revPBE+D3(BJ) predicts that an ultrathin sheet of CaH2O2 (isotropic in-plane strain of +0.75%) has an IP of 4.9 eV.

PBEsol gives an ultrathin sheet of ordered In0.5Ga0.5Te (remark: doubtful) an IP of 5.3 eV.

HSE06 gives a sheet of CdCl2 (+1.6% biaxial strain in its plane) an IP of 8.9 eV.

PBEsol predicts that an ultrathin sheet of ClCrP (+2% in-plane uniaxial strain perpendicular to the shortest lattice vector) (remark: doubtful) has an IP of 6.1 eV.

r2SCAN+D3(BJ) gives an ultrathin sheet of silicon phosphide an IP of 6.0 eV.

PBE predicts that an ultrathin sheet of ordered W0.5Mo0.5S2 has an IP of 5.8 eV.

PBEsol predicts that a sheet of HfNBr (+1% biaxial strain in its plane) has an IP of 6.1 eV.

LAK predicts that an ultrathin sheet of bismuth bromide has an IP of 7.6 eV.

LDA gives an ultrathin sheet of platinum diselenide (+1% in-plane uniaxial strain perpendicular to the shortest lattice vector) an IP of 5.9 eV.

HSE06 gives an ultrathin sheet of tin dioxide (+2% in-plane uniaxial strain perpendicular to the shortest lattice vector) an IP of 9.5 eV.

PBE predicts that an ultrathin sheet of BiSb5Te9 (uniaxially strained by +2% along a shortest lattice vector, transverse dimensions unchanged) has an IP of 5.1 eV.

HSE03 gives an ultrathin sheet of BrGe2P (isotropic in-plane strain of +2%) an IP of 5.7 eV.

MS2 gives an ultrathin sheet of tin monoxide (uniaxial ε = -3% along the shortest lattice translation) an IP of 5.7 eV.

PBE0@PBE gives a sheet of WMoS3Se (-0.8% uniaxial strain in its plane, at right angles to a shortest lattice vector) (remark: doubtful) an IP of 6.4 eV.

RPBE predicts that an ultrathin sheet of lead chloride (uniaxial ε = +1% along the shortest lattice translation) has an IP of 7.4 eV.

WC gives an ultrathin sheet of SSb6Se4Te4 (remark: doubtful) an IP of 5.3 eV.